Calculated properties

We ran r2SCAN on HSE06 geometries on the point defect Sb_{Ga} in ZnGaInO4 (space group No. 10) (Ga and Zn ordered in rows, charge +1, spin 1/2, about Cs symmetry, nucleus: Ga with 5 O at 1.85 to 2.24 Å, 3.43 Å from the atom with the most spin, mean of 2 alike) (remark: this charge is never the stable one; the isotropic part lacks core polarization; in a test radical the isotropic part was over 25% off the all-electron value) and found that its ⁶⁹Ga isotropic hyperfine coupling is 153 MHz and its Ga-69 dipolar hyperfine constant A_dip (A∥ = A_iso + 2A_dip) is 5.49 MHz.
When Cu on Ga's site in wurtzite GaN (space group P63mc) (charge 0, spin 1, about Cs symmetry, nucleus: Ga with 4 N at 1.91 to 1.95 Å, 3.22 Å from the atom with the most spin, mean of 2 alike) is calculated with DFT-HSE06 (remark: the isotropic part lacks core polarization), the ⁶⁹Ga isotropic hyperfine coupling is -9.30 MHz and the Ga-69 dipolar hyperfine constant A_dip (A∥ = A_iso + 2A_dip) is 0.66 MHz.
We ran r2SCAN on HSE06 geometries on N on O's site next to interstitial H in beta-Ga2O3 (space group C2/m) (charge +1, spin 1/2, on the O site with 3 Ga at a mean 1.87 Å, about C1 symmetry, nucleus: Ga with 4 O at 1.81 to 1.88 Å, 3.4 Å from the atom with the most spin) (remark: this charge is never the stable one; the isotropic part lacks core polarization; in a test radical the isotropic part was over 25% off the all-electron value) and found that its ⁶⁹Ga isotropic hyperfine coupling is -8.28 MHz and its Ga-69 dipolar hyperfine constant A_dip (A∥ = A_iso + 2A_dip) is 0.42 MHz.